Simulation summary

According to DFT (r2SCAN), the Ga 2p core level of GaAl7O12 (R-3) (reference: gallium, in space group 64) has an E$_{B}$ referred to the valence-band maximum (VBM) of 1115.25 eV, a core-level binding energy shift of -1.15 eV, an initial-state contribution to the binding energy shift of -3.58 eV and a screening correction to the initial-state core-level shift of 2.43 eV.